Computed values

ZnMg6O7 [R-3m], -0.75% biaxial strain parallel to (10-10)
functional: DFT-PBEsol
(10-10) out-of-plane strain: 0.385 %

Zn3MgO4 [P3m1], -2.25% biaxial strain parallel to (10-10)
functional: DFT-PBE
(10-10) out-of-plane strain: 2.362 %